At the PBEsol level, triclinic InGa2Al3As4P2 (P1) shows an E_f of -0.36 eV atom⁻¹.